Within transition-state theory with Eckart tunneling on PBE0-D3(BJ)//ωB97X-D3(BJ), the exchange reaction SiF4(g) + SiCl(CH3)3(g) → SiClF3(g) + SiF(CH3)3(g) (remark: not checked against measurements) is found to have a log10 of the rate constant in cm³ molecule⁻¹ s⁻¹ (100 °C, high-pressure limit) of -36.1, a log10 of the rate constant in cm³ molecule⁻¹ s⁻¹ (200 °C, high-pressure limit) of -31.5, a log10 of the rate constant in cm³ molecule⁻¹ s⁻¹ (300 °C, high-pressure limit) of -28.5 and a log10 of the rate constant in cm³ molecule⁻¹ s⁻¹ (400 °C, high-pressure limit) of -26.4.

the gas-phase abstraction by a Br atom from Ru(C4H6)(PhEt) giving Ru(cyclo[C(CHCH3)CHCHCHCHCH])(CH2CHCHCH2) and HBr (PhEt: ethylbenzene) was studied in transition-state theory with Eckart tunneling on PW6B95-D3(BJ)//ωB97X-D3(BJ) (remark: not checked against measurements; the pair may be trapped as a complex), where its log10 of the rate constant in cm³ molecule⁻¹ s⁻¹ (100 °C, high-pressure limit) equals -9.6, its log10 of the rate constant in cm³ molecule⁻¹ s⁻¹ (200 °C, high-pressure limit) equals -9.8, its log10 of the rate constant in cm³ molecule⁻¹ s⁻¹ (300 °C, high-pressure limit) equals -10.0 and its log10 of the rate constant in cm³ molecule⁻¹ s⁻¹ (400 °C, high-pressure limit) equals -10.2.